a-InGaZnO4 cooled at a rate of 3 × 10¹² K/s, Zn atom (neighbours O at 1.92, 1.94 and 1.95 Å; nearest metal Ga at 2.89 Å; 1.7 Å from the defect) at an O vacancy (charge +1; the missing O was bonded to 2 Ga and 1 Zn; nearest metals Ga at 1.6 Å, Zn at 1.7 Å, Ga at 2.1 Å, Zn at 3.6 Å and Zn at 3.6 Å) by r²SCAN (remark: not checked against measurements; a learned potential made the glass; the isotropic part lacks core polarization; this form is never the stable one in HSE06) -> ⁶⁷Zn isotropic hyperfine parameter A_iso 128 MHz, smallest-magnitude principal value of the ⁶⁷Zn hyperfine tensor 118 MHz, intermediate-magnitude principal value of the ⁶⁷Zn hyperfine tensor 121 MHz, largest-magnitude ⁶⁷Zn A-tensor principal component 144 MHz